Computed values

According to AM05, the (001) surface of CoNiSi2 [P21] (8.8 Å film) (remark: doubtful: it includes the strain energy of another functional's geometry) has a surface energy per unit area of 1.73 J m⁻². At the optB88-vdW level, a (100) slab of tetragonal Pd2CaGe2 [I4/mmm] (8.7 Å film) (remark: doubtful: it includes the strain energy of another functional's geometry) shows a surface energy per unit area of 1.06 J m⁻². According to SevenNet-l3i5 (machine-learned potential), a (0001) slab of ilmenite-type TiZnO3 (14.1 Å film) has a surface energy per unit area of 0.46 J m⁻². At the SCAN level, a (100) slab of α-cristobalite-like CO2 (8.1 Å film) (remark: doubtful: it includes the strain energy of another functional's geometry) shows a surface energy per unit area of 0.30 J m⁻². According to PBEsol, the (11-20) surface of PtNiCuAl2 [P3m1] (4.1 Å film) has a surface energy per unit area of 1.64 J m⁻². At the PBE level, a (001) slab of orthorhombic CoMn2O3 [Immm] (17.8 Å film) (remark: doubtful: it includes the strain energy of another functional's geometry) shows a surface energy per unit area of 1.45 J m⁻². At the PBE level, the (100) surface of ZrO2 [Pca21] (10.5 Å film) (remark: doubtful: it includes the strain energy of another functional's geometry) shows a surface energy per unit area of 1.13 J m⁻². In experiments on ZrO2 (phase not stated), the mean surface energy is 0.6 J/m². According to PBEsol, the (010) surface of Al2GaP2As [Imm2] (11.7 Å film) has a surface energy per unit area of 1.02 J m⁻². At the RPBE level, the (001) surface of ZrSi2 [Fddd] (6.7 Å film) (remark: doubtful: it includes the strain energy of another functional's geometry) shows a surface energy per unit area of 1.52 J m⁻². According to PBE, the (001) surface of PdAl [P213] (9.8 Å film) has a surface energy per unit area of 1.36 J m⁻². At the r2SCAN+rVV10 level, a (10-10) slab of hexagonal TaN [P6_3/mmc] (10.0 Å film) (remark: doubtful: it includes the strain energy of another functional's geometry) shows a surface energy per unit area of 2.64 J m⁻². According to PBEsol, the (001) surface of B20 CoSi [P213] (6.6 Å film) (remark: doubtful: it includes the strain energy of another functional's geometry) has a surface energy per unit area of 2.25 J m⁻². According to PBEsol, a (001) slab of rock-salt ScS (12.9 Å film) has a surface energy per unit area of 0.59 J m⁻². At the r²SCAN level, a (100) slab of monoclinic NiCoSi4 [C2/m] (6.2 Å film) (remark: doubtful: it includes the strain energy of another functional's geometry) shows a surface energy per unit area of 1.43 J m⁻². According to PET-OMat-S (machine-learned potential), a (100) slab of orthorhombic NbTiO4 [Cmmm] (6.6 Å film) has a surface energy per unit area of 0.46 J m⁻². According to PBEsol, a (001) slab of tetragonal Ta2ZrC3 [I4/mmm] (20.3 Å film) has a surface energy per unit area of 1.89 J m⁻². At the PBE level, a (111) slab of cubic Mg3P2 [Pn-3m] (3.5 Å film) shows a surface energy per unit area of 0.53 J m⁻². At the WC level, the (11-20) surface of K2ClI [R-3m] (6.8 Å film) shows a surface energy per unit area of 0.25 J m⁻². At the PBE level, a (001) slab of orthorhombic W2Ta [Fmmm] (6.8 Å film) shows a surface energy per unit area of 3.37 J m⁻². According to r²SCAN, a (100) slab of monoclinic CdPtHf4 [C2/m] (11.5 Å film) (remark: doubtful: it includes the strain energy of another functional's geometry) has a surface energy per unit area of 2.68 J m⁻². According to RPBE, the (110) surface of RuCoAl2 [P4/mmm] (8.2 Å film) (remark: doubtful: it includes the strain energy of another functional's geometry) has a surface energy per unit area of 2.00 J m⁻². According to PBE, a (11-20) slab of rhombohedral AlAg [R-3m] (10.4 Å film) has a surface energy per unit area of 0.82 J m⁻². At the MACE-MPA-0 (machine-learned potential) level, the (010) surface of Nb2W3 [Fmmm] (9.0 Å film) shows a surface energy per unit area of 2.82 J m⁻². According to LDA, the (100) surface of Na3In [I4/mmm] (9.7 Å film) (remark: doubtful: it includes the strain energy of another functional's geometry) has a surface energy per unit area of 0.35 J m⁻².